According to an independent-particle absorption spectrum (r²SCAN+rVV10, shifted to HSE06's gap), monoclinic BeLi2SiS4 [Pc, no. 7] has a calculated height of the onset of absorption above the band gap of 0.39 eV, a birefringence at 589 nm of 0.016 and a refractive index at 589 nm of 2.17.
At the an independent-particle absorption spectrum (r²SCAN, shifted to HSE06's gap) level, trigonal ordered AlSe0.5S0.5 [P3m1, no. 156] shows a calculated height of the onset of absorption above the band gap of 0.08 eV, a birefringence at 589 nm of 0.730 and a refractive index at 589 nm of 4.36.
According to an independent-particle absorption spectrum (r²SCAN, shifted to HSE06's gap), BiOF [Pbcm] has a calculated height of the onset of absorption above the band gap of 0.64 eV, a birefringence at 589 nm of 0.101 and a refractive index at 589 nm of 2.17. In experiments on BiOF (zavaritskite, P4/nmm), the refractive index is 2.213 (at 589 nm).
According to an independent-particle absorption spectrum (r²SCAN, shifted to G0W0's gap), orthorhombic ordered MgTe0.75Se0.25 [Pmn2_1, no. 31] (gap: G0W0, wavelength: 589, thickness: 30) has a calculated height of the onset of absorption above the band gap of 0.03 eV, a refractive index at 589 nm of 2.21 and a birefringence at 589 nm of 0.020.
At the an independent-particle absorption spectrum (r²SCAN+rVV10, shifted to HSE06's gap) level, monoclinic HgCu2SiTeS3 [Cm, no. 8] shows a calculated height of the onset of absorption above the band gap of 0.09 eV, a birefringence at 589 nm of 0.231 and a refractive index at 589 nm of 3.18.
According to r²SCAN, CuCd2GaTe4 [I-42m] (gap: own, wavelength: 589, thickness: 500) has a calculated height of the onset of absorption above the band gap of 0.03 eV, a calculated Kane energy of the transition across the least direct gap of 9.00 eV, a refractive index at 589 nm of 3.48 and a birefringence at 589 nm of 0.114.
According to an independent-particle absorption spectrum (r²SCAN, shifted to HSE06's gap), rhombohedral V2Ta2BaO11 [R-3m, no. 166] has a calculated height of the onset of absorption above the band gap of 0.40 eV, a birefringence at 589 nm of 0.011 and a refractive index at 589 nm of 2.06.
At the an independent-particle absorption spectrum (r²SCAN, shifted to HSE06's gap) level, 2H-copper scandium oxide (gap: HSE06, wavelength: 589, thickness: 500) shows a calculated height of the onset of absorption above the band gap of 0.08 eV, a refractive index at 589 nm of 2.30 and a birefringence at 589 nm of 0.205.
According to an independent-particle absorption spectrum (r²SCAN, shifted to HSE06's gap), orthorhombic germanium(IV) selenide (GeSe2) [Fdd2, no. 43] (gap: HSE06, wavelength: 589, thickness: 500) has a calculated height of the onset of absorption above the band gap of 0.05 eV, a refractive index at 589 nm of 2.80 and a birefringence at 589 nm of 0.096. In the lab, GeSe2 (phase not stated) shows a refractive index of 2.65 (at 589 nm, least principal value).
According to an independent-particle absorption spectrum (r²SCAN, shifted to HSE06's gap), Na3MoO3F3 [R3] has a calculated height of the onset of absorption above the band gap of 0.16 eV, a birefringence at 589 nm of 0.203 and a refractive index at 589 nm of 1.72.
At the an independent-particle absorption spectrum (r²SCAN+rVV10, shifted to HSE06's gap) level, chalcopyrite-type zinc tin diphosphide (gap: HSE06, wavelength: 589, thickness: 500) shows a calculated height of the onset of absorption above the band gap of 0.04 eV, a refractive index at 589 nm of 3.66 and a birefringence at 589 nm of 0.031.
According to an independent-particle absorption spectrum (r²SCAN, shifted to HSE06's gap), K2TeO3 [P-3] (gap: HSE06, wavelength: 589, thickness: 500) has a calculated height of the onset of absorption above the band gap of 0.20 eV, a refractive index at 589 nm of 1.73 and a birefringence at 589 nm of 0.108.
At the an independent-particle absorption spectrum (r²SCAN, shifted to HSE06's gap) level, Cu2GaAlTe4 [I-4] (gap: HSE06, wavelength: 1550, thickness: 500) shows a calculated height of the onset of absorption above the band gap of 0.22 eV, a refractive index at 1550 nm of 3.02 and a birefringence at 1550 nm of 0.010.
According to an independent-particle absorption spectrum (r²SCAN, shifted to HSE06's gap), orthorhombic ZnCu2GeTe2S2 [Pmn2_1, no. 31] has a calculated height of the onset of absorption above the band gap of 0.32 eV, a birefringence at 589 nm of 0.219 and a refractive index at 589 nm of 3.59.
At the an independent-particle absorption spectrum (r²SCAN, shifted to HSE06's gap) level, CaZrGeO5 [P-1] shows a calculated height of the onset of absorption above the band gap of 0.22 eV, a birefringence at 589 nm of 0.083 and a refractive index at 589 nm of 1.88.
At the an independent-particle absorption spectrum (r²SCAN, shifted to HSE06's gap) level, cubic YLa3O6 [Ia-3, no. 206] (gap: HSE06, wavelength: 589, thickness: 500) shows a calculated height of the onset of absorption above the band gap of 0.44 eV, a refractive index at 589 nm of 1.97 and a birefringence at 589 nm of 0.000.